When bismuth telluride [Fddd] (temperature: 600, bands: hse06, doping: 19) is calculated with Boltzmann transport at a constant relaxation time (r2SCAN's bands fitted to HSE06's, with spin-orbit coupling), the n-type Seebeck coefficient S (10¹⁹ cm⁻³, 600 K, CRTA) is -270 uV/K, the electron inertial (conductivity) effective mass at 600 K for n = 10¹⁹ cm⁻³ is 0.13 mₑ, the complexity factor at 600 K under 10¹⁹ cm⁻³ electron doping is 6.0, the maximum n-type power factor at 600 K (τ = 10 fs) is 24.3 μW/(cm K²), the n-type PF_max (best axis, 600 K, τ = 10 fs) is 65.7 μW/(cm K²) and the ratio of the maximum n-type power factor along the best axis to the worst-axis power factor at the same carrier concentration and 600 K is 54.9. When Ag3Cu3Ta2Te8 [R3m] (temperature: 600, bands: hse06, doping: 19) is calculated with Boltzmann transport at a constant relaxation time (r2SCAN's bands fitted to HSE06's, with spin-orbit coupling), the n-type Seebeck coefficient S (10¹⁹ cm⁻³, 600 K, CRTA) is -480 uV/K, the electron inertial (conductivity) effective mass at 600 K for n = 10¹⁹ cm⁻³ is 1.55 mₑ, the complexity factor at 600 K under 10¹⁹ cm⁻³ electron doping is 1.6, the maximum n-type power factor at 600 K (τ = 10 fs) is 17.9 μW/(cm K²), the n-type PF_max (best axis, 600 K, τ = 10 fs) is 19.3 μW/(cm K²) and the ratio of the maximum n-type power factor along the best axis to the worst-axis power factor at the same carrier concentration and 600 K is 1.1. When orthorhombic tin monosulfide [Pnma] (temperature: 600, bands: hse06, doping: 19) is calculated with Boltzmann transport at a constant relaxation time (r2SCAN's bands fitted to HSE06's, with spin-orbit coupling), the n-type Seebeck coefficient S (10¹⁹ cm⁻³, 600 K, CRTA) is -285 uV/K, the electron inertial (conductivity) effective mass at 600 K for n = 10¹⁹ cm⁻³ is 0.27 mₑ, the complexity factor at 600 K under 10¹⁹ cm⁻³ electron doping is 2.2, the maximum n-type power factor at 600 K (τ = 10 fs) is 34.0 μW/(cm K²), the n-type PF_max (best axis, 600 K, τ = 10 fs) is 84.9 μW/(cm K²) and the ratio of the maximum n-type power factor along the best axis to the worst-axis power factor at the same carrier concentration and 600 K is 5.1. We ran Boltzmann transport at a constant relaxation time (r2SCAN's bands fitted to HSE06's, with spin-orbit coupling) on Tl2CuCdScTe4 [R3m] (temperature: 600, bands: hse06, doping: 19) and found that its n-type Seebeck coefficient S (10¹⁹ cm⁻³, 600 K, CRTA) is -493 uV/K, its electron inertial (conductivity) effective mass at 600 K for n = 10¹⁹ cm⁻³ is 1.13 mₑ, its complexity factor at 600 K under 10¹⁹ cm⁻³ electron doping is 2.9, its maximum n-type power factor at 600 K (τ = 10 fs) is 35.9 μW/(cm K²), its n-type PF_max (best axis, 600 K, τ = 10 fs) is 46.1 μW/(cm K²) and its ratio of the maximum n-type power factor along the best axis to the worst-axis power factor at the same carrier concentration and 600 K is 3.0. When barium diselenide [C2/c] (temperature: 600, bands: hse06, doping: 19) is calculated with Boltzmann transport at a constant relaxation time (r2SCAN's bands fitted to HSE06's, with spin-orbit coupling), the n-type Seebeck coefficient S (10¹⁹ cm⁻³, 600 K, CRTA) is -507 uV/K, the electron inertial (conductivity) effective mass at 600 K for n = 10¹⁹ cm⁻³ is 0.30 mₑ, the complexity factor at 600 K under 10¹⁹ cm⁻³ electron doping is 25.6, the maximum n-type power factor at 600 K (τ = 10 fs) is 140.1 μW/(cm K²), the n-type PF_max (best axis, 600 K, τ = 10 fs) is 337.0 μW/(cm K²) and the ratio of the maximum n-type power factor along the best axis to the worst-axis power factor at the same carrier concentration and 600 K is 293.9. We ran Boltzmann transport at a constant relaxation time (r2SCAN's bands fitted to HSE06's, with spin-orbit coupling) on ScInSe2 [R-3m] (temperature: 600, bands: hse06, doping: 19) and found that its n-type Seebeck coefficient S (10¹⁹ cm⁻³, 600 K, CRTA) is -443 uV/K, its electron inertial (conductivity) effective mass at 600 K for n = 10¹⁹ cm⁻³ is 0.73 mₑ, its complexity factor at 600 K under 10¹⁹ cm⁻³ electron doping is 3.5, its maximum n-type power factor at 600 K (τ = 10 fs) is 45.3 μW/(cm K²), its n-type PF_max (best axis, 600 K, τ = 10 fs) is 64.6 μW/(cm K²) and its ratio of the maximum n-type power factor along the best axis to the worst-axis power factor at the same carrier concentration and 600 K is 6.0. We ran Boltzmann transport at a constant relaxation time (r2SCAN's bands fitted to HSE06's, with spin-orbit coupling) on CdZn3Sb8 [P21] (temperature: 600, bands: hse06, doping: 19) and found that its n-type Seebeck coefficient S (10¹⁹ cm⁻³, 600 K, CRTA) is -457 uV/K, its electron inertial (conductivity) effective mass at 600 K for n = 10¹⁹ cm⁻³ is 0.67 mₑ, its complexity factor at 600 K under 10¹⁹ cm⁻³ electron doping is 4.2, its maximum n-type power factor at 600 K (τ = 10 fs) is 33.9 μW/(cm K²), its n-type PF_max (best axis, 600 K, τ = 10 fs) is 47.4 μW/(cm K²) and its ratio of the maximum n-type power factor along the best axis to the worst-axis power factor at the same carrier concentration and 600 K is 5.0. When Pb4MgSe5 [C2/m] (temperature: 600, bands: hse06, doping: 19) is calculated with Boltzmann transport at a constant relaxation time (r2SCAN's bands fitted to HSE06's, with spin-orbit coupling), the n-type Seebeck coefficient S (10¹⁹ cm⁻³, 600 K, CRTA) is -296 uV/K, the electron inertial (conductivity) effective mass at 600 K for n = 10¹⁹ cm⁻³ is 0.25 mₑ, the complexity factor at 600 K under 10¹⁹ cm⁻³ electron doping is 2.7, the maximum n-type power factor at 600 K (τ = 10 fs) is 21.7 μW/(cm K²), the n-type PF_max (best axis, 600 K, τ = 10 fs) is 31.1 μW/(cm K²) and the ratio of the maximum n-type power factor along the best axis to the worst-axis power factor at the same carrier concentration and 600 K is 2.4. We ran Boltzmann transport at a constant relaxation time (r2SCAN's bands fitted to HSE06's, with spin-orbit coupling) on CsNaSn2Sb2 [P3m1] (temperature: 600, bands: hse06, doping: 19) and found that its n-type Seebeck coefficient S (10¹⁹ cm⁻³, 600 K, CRTA) is -376 uV/K, its electron inertial (conductivity) effective mass at 600 K for n = 10¹⁹ cm⁻³ is 0.28 mₑ, its complexity factor at 600 K under 10¹⁹ cm⁻³ electron doping is 6.8, its maximum n-type power factor at 600 K (τ = 10 fs) is 46.1 μW/(cm K²), its n-type PF_max (best axis, 600 K, τ = 10 fs) is 65.7 μW/(cm K²) and its ratio of the maximum n-type power factor along the best axis to the worst-axis power factor at the same carrier concentration and 600 K is 8.0.